Computed values

InSbSe3, nanosheet | optB86b-vdW | harmonic mean of the directional hole effective masses 0.390 m0
tetragonal PbTi2SnO6 (P4/mmm), at 4.5 GPa | PBE+U | harmonic mean of the directional hole effective masses 0.390 m0
CdMnCl4, nanosheet, +1% uniaxial strain in its plane, at right angles to a shortest lattice vector | PBE (remark: doubtful) | harmonic mean of the directional hole effective masses 1.422 m0
tetragonal HfGeO4 (P-4m2) | r²SCAN (remark: doubtful) | harmonic mean of the directional hole effective masses 1.653 m0
tetragonal NaScTe2 (I4/mcm) | PBE | harmonic mean of the directional hole effective masses 0.533 m0
chalcopyrite ZnGeP2 (I-42d), +0.5% uniaxial strain along [001] | optB88-vdW | harmonic mean of the directional hole effective masses 0.179 m0 [experimental value: unstrained ZnGeP2 (chalcopyrite, I-42d): hole mass 0.5 m_e]
trigonal PbSi5C6 (P3m1) | r²SCAN+D3(BJ) | harmonic mean of the directional hole effective masses 0.611 m0
orthorhombic ordered Cd0.25Zn0.75Se (Pmm2) | PBE | harmonic mean of the directional hole effective masses 0.202 m0
ordered Sn0.5Ge0.5Te, nanosheet, +2% biaxial strain in its plane | LDA | harmonic mean of the directional hole effective masses 0.149 m0 | strain-induced change in total energy 7.319 meV per atom | average in-plane stress (tensile positive) 1.192 N/m
Pb2F2ClBr (P4mm) | optB86b-vdW | harmonic mean of the directional hole effective masses 1.332 m0
trigonal Ba3SnNb2O9 (P-3m1), +2.25% shear strain between [11-20] and [1-100] | PBE | harmonic mean of the directional hole effective masses 0.494 m0
hexagonal ordered ScGa0.5Al0.5O3 (P-6m2) | PBE | harmonic mean of the directional hole effective masses 1.125 m0
tetragonal ordered SrTi0.5Zr0.5O3 (I4/m) | vdW-DF2 (remark: doubtful) | harmonic mean of the directional hole effective masses 1.954 m0
SnGeBi4Se8 (C2/m) | GLLB-SC | harmonic mean of the directional hole effective masses 0.206 m0
W2Se3Te, sheet | PBE | harmonic mean of the directional hole effective masses 0.459 m0
monoclinic SnSi5C6 (Cm) | PBE | harmonic mean of the directional hole effective masses 0.706 m0
monoclinic ordered Sn0.25Ge0.25Si0.5O2 (C2) | MS2 (remark: doubtful) | harmonic mean of the directional hole effective masses 3.402 m0
tetragonal Li2ZrWO6 (P4/m) | WC (remark: doubtful) | harmonic mean of the directional hole effective masses 0.550 m0
KAgAlF5 (Pmmm) | PBE+D3 (remark: doubtful) | harmonic mean of the directional hole effective masses 5.211 m0
monoclinic ScGa3Al2N6 (Cm) | PBE | harmonic mean of the directional hole effective masses 1.436 m0
tetragonal ZrGeO4 (I-4m2) | MS2 | harmonic mean of the directional hole effective masses 4.740 m0
trigonal Cd6S3Se2Te (P31m) | LDA | harmonic mean of the directional hole effective masses 0.162 m0 | shear modulus (VRH average) 16.52 GPa | Young's modulus (Voigt–Reuss–Hill average) 45.21 GPa | elastic stiffness coefficient c11 80.22 GPa | elastic stiffness coefficient c12 47.81 GPa
MoSeTe, nanosheet | rSCAN | harmonic mean of the directional hole effective masses 0.753 m0
rhombohedral ordered PbHf0.5Ti0.5O3 (R3m) | PBEsol+U | harmonic mean of the directional hole effective masses 0.536 m0
In8TeSeS6 (Cm), -1% biaxial strain in the (010) plane | r²SCAN | harmonic mean of the directional hole effective masses 0.820 m0
α-Ga2O3 (R-3c) | PBEsol | harmonic mean of the directional hole effective masses 1.360 m0
monoclinic Al2TaVO8 (P2) | PBE (remark: doubtful) | harmonic mean of the directional hole effective masses 1.310 m0
NaTa3O8 (Pmmn) | PBE (remark: doubtful) | harmonic mean of the directional hole effective masses 2.679 m0
triclinic Hf2ZrSi3N8 (P1), +2% biaxial strain in the (010) plane | optB88-vdW | harmonic mean of the directional hole effective masses 1.361 m0
Ga3AlN4 (Pm), at 4 GPa | r²SCAN | harmonic mean of the directional hole effective masses 0.534 m0
cubic Ba2PbTiO6 (Fm-3m) | PBE (remark: doubtful) | harmonic mean of the directional hole effective masses 1.158 m0
orthorhombic KLaTi2O6 (Amm2) | PBEsol | harmonic mean of the directional hole effective masses 1.252 m0